Simulation summary

## TbGeBi [Cmcm]
GGA-PBEsol results
volume: 25 Å3/atom

## Si7C [Pmm2]
Tersoff (force field) results
volume: 17 Å3/atom